DFT results

Formula & Space group & Functional & Result \\
\hline
Sc3Ga5N8 & I-4m2 & MACE-MPA-0+D3(BJ) (machine-learned potential) & E_form -0.96 eV per atom \\
CaMg4Rh & Pmma & rMS-RPBEl & density of states within about 0.4 eV of the Fermi energy 0.522 states/eV per atom \\